First-principles data

Crystal; Theory; Remark; Result
BPO4(100) (I-4) on a BiSe2(10-1) (C2/m) substrate; r2SCAN+rVV10; -; "ideal work of separation (W_sep) 0.34 J/m^2; shortest film–substrate distance 2.76 angstrom; interface dipole potential 0.11 eV"
Sc2S3(001) (Fddd) on a Ba2TiO4(10-1) (P21/c) substrate; r2SCAN+rVV10; -; "ideal work of separation (W_sep) 1.37 J/m^2; shortest film–substrate distance 1.99 angstrom; interface dipole potential 1.54 eV"
Fm-3m La(100) on I41/a SrZnF4(001); r2SCAN+rVV10; this method failed a lab check: work of separation; ideal work of separation (W_sep) 1.99 J/m^2
TiSi(210) (Pnma) on a SnO2(100) (P42/mnm) substrate; r2SCAN+rVV10; this method failed a lab check: work of separation; ideal work of separation (W_sep) 2.40 J/m^2
FeNi(100) (P4/mmm) on a Si2CN4(100) (Aea2) substrate; r2SCAN+rVV10; this method failed a lab check: work of separation; ideal work of separation (W_sep) 1.88 J/m^2
TaNi2(001) (I4/mmm) on a CaMg2N2(0001) (P-3m1) substrate; r2SCAN+rVV10; this method failed a lab check: work of separation; ideal work of separation (W_sep) 1.91 J/m^2
LiGa(111) (Fd-3m) on a Co(0001) (P63/mmc) substrate; r2SCAN+rVV10; -; "ideal work of separation (W_sep) 1.98 J/m^2; shortest film–substrate distance 2.45 angstrom; Φ(LiGa) − Φ(Co) -2.07 eV"
YCu5(11-21) (P6/mmm) on a TaNi2(112) (I4/mmm) substrate; r2SCAN+rVV10; -; "ideal work of separation (W_sep) 4.25 J/m^2; shortest film–substrate distance 2.38 angstrom; Φ(YCu5) − Φ(TaNi2) -0.53 eV"
F-43m AlSb(110) on Fd-3m La2Hf2O7(110); r2SCAN+rVV10; -; "ideal work of separation (W_sep) 0.81 J/m^2; shortest film–substrate distance 1.76 angstrom; interface dipole potential 1.38 eV"
IrO2(100) (P42/mnm) on an AlGa3N4(010) (Cm) [wurtzite (11-20)] substrate; r2SCAN+rVV10; this method failed a lab check: work of separation; ideal work of separation (W_sep) 2.42 J/m^2
GeTe(100) (Fm-3m) on a MgRh2O4(100) (Fd-3m) substrate; r2SCAN+rVV10; -; "ideal work of separation (W_sep) 1.89 J/m^2; shortest film–substrate distance 1.79 angstrom; interface dipole potential -0.83 eV"
NbGa3(101) (I4/mmm) on a NbSi2(10-11) (P6222) substrate; r2SCAN+rVV10; -; "ideal work of separation (W_sep) 3.05 J/m^2; shortest film–substrate distance 2.36 angstrom; Φ(NbGa3) − Φ(NbSi2) -0.04 eV"
CuAl2(110) (I4/mcm) on an InGaZnO4(11-20) (R3m) substrate; r2SCAN+rVV10; this method failed a lab check: work of separation; ideal work of separation (W_sep) 1.96 J/m^2
Im-3m Nb(100) on Fm-3m GeTe(100); r2SCAN+rVV10; this method failed a lab check: work of separation; ideal work of separation (W_sep) 3.44 J/m^2
Pm-3m ErMg(110) on C2/m BiSe2(100); r2SCAN+rVV10; this method failed a lab check: work of separation; ideal work of separation (W_sep) 2.52 J/m^2
Tl(0001) on top of NbC(001) (rock salt type); r2SCAN+rVV10; -; "separation work 0.94 J/m^2; work of adhesion (capped at twice the metal surface energy) 0.94 J/m^2; interfacial spacing d 2.78 angstrom"
As(0001) (R-3m) on a TaRu(101) (P4/mmm) substrate; r2SCAN+rVV10; -; "ideal work of separation (W_sep) 2.12 J/m^2; shortest film–substrate distance 2.42 angstrom; Φ(As) − Φ(TaRu) -0.21 eV"
Ru2Si(001) (Pnma) on an InSe(0001) (P63/mmc) substrate; r2SCAN+rVV10; this method failed a lab check: work of separation; ideal work of separation (W_sep) 0.93 J/m^2
YFeO3(100) (Pnma) on a Rh2O3(001) (Pbcn) substrate; r2SCAN+rVV10; -; "ideal work of separation (W_sep) 3.17 J/m^2; shortest film–substrate distance 1.95 angstrom; interface dipole potential -1.32 eV"
Pm-3m ThRh3(111) on P63/m Ba4Ta2O9(0001); r2SCAN+rVV10; this method failed a lab check: work of separation; ideal work of separation (W_sep) 1.27 J/m^2
FeCo(110) (Pm-3m) on an As2Te3(001) (C2/m) substrate; r2SCAN+rVV10; this method failed a lab check: work of separation; ideal work of separation (W_sep) 2.13 J/m^2
TaO2(110) (P42/mnm) on a MgMoO4(110) (C2/m) substrate; r2SCAN+rVV10; this method failed a lab check: work of separation; ideal work of separation (W_sep) 0.75 J/m^2
CaZrO3(010) (Pnma) on an Al2O3(100) (C2/m) substrate; r2SCAN+rVV10; -; "ideal work of separation (W_sep) 2.01 J/m^2; shortest film–substrate distance 1.91 angstrom; interface dipole potential -1.06 eV"
ScAl3(100) (Pm-3m) on a LaNbO4(010) (C2/c) substrate; r2SCAN+rVV10; this method failed a lab check: work of separation; ideal work of separation (W_sep) 1.16 J/m^2
Rh2S3(100) (Pbcn) on a Zn2SnO4(001) (Imma) [spinel (100)] substrate; r2SCAN+rVV10; -; "ideal work of separation (W_sep) 1.18 J/m^2; shortest film–substrate distance 2.21 angstrom"
Mg2Si(111) (Fm-3m) on an InGaZnO4(11-20) (R3m) substrate; r2SCAN+rVV10; -; "ideal work of separation (W_sep) 1.78 J/m^2; shortest film–substrate distance 1.95 angstrom; interface dipole potential -1.13 eV"
Mg(0001) on top of VSi-terminated V3Si(001) (A15 type); r2SCAN+rVV10; -; "separation work 2.38 J/m^2; work of adhesion (capped at twice the metal surface energy) 1.33 J/m^2; equilibrium contact angle 0 deg; interfacial spacing d 2.27 angstrom"
SrCaSi(001) (Pnma) on a Bi2Se3O10(100) (C2/c) substrate; r2SCAN+rVV10; -; "ideal work of separation (W_sep) 0.91 J/m^2; shortest film–substrate distance 2.33 angstrom; interface dipole potential -2.16 eV"
Fd-3m ZnRh2O4(100) on Fd-3m Si(100); r2SCAN+rVV10; -; "ideal work of separation (W_sep) 3.85 J/m^2; shortest film–substrate distance 1.64 angstrom; interface dipole potential -0.08 eV"
Pd13Te3(100) (Fd-3m) on a LiF(100) (Fm-3m) substrate; r2SCAN+rVV10; this method failed a lab check: work of separation; ideal work of separation (W_sep) 0.38 J/m^2
MoSi2(110) (I4/mmm) on a Sb2S3(100) (Pnma) substrate; r2SCAN+rVV10; this method failed a lab check: work of separation; ideal work of separation (W_sep) 1.07 J/m^2
BaTiF6(01-12) (R-3m) on a CdSnAs2(110) (I-42d) substrate; r2SCAN+rVV10; -; "ideal work of separation (W_sep) 0.30 J/m^2; shortest film–substrate distance 2.34 angstrom; interface dipole potential -0.55 eV"